DD-PBE0 on HSE06 geometries run on zincblende SiC, C_i, 3C polytype, charge +1, spin 1/2, about D2 symmetry, nucleus: Si with 4 C at 1.88 to 1.90 Å, 3.49 Å from the atom with the most spin, mean of 4 alike finished: site spin magnetisation (Voronoi-cell integration) = 0.001 electrons
DD-PBE0 on HSE06 geometries run on diamond cubic Si [Fd-3m], Zn on Si's site next to Zn on Si's site, charge +1, spin 1/2, about C2h symmetry, nucleus: Si with 4 Si at 2.34 to 2.36 Å, 2.34 Å from the atom with the most spin, mean of 4 alike (remark: probably depends on the cell's size; sensitive to the k-mesh) finished: site spin magnetisation (Voronoi-cell integration) = 0.011 electrons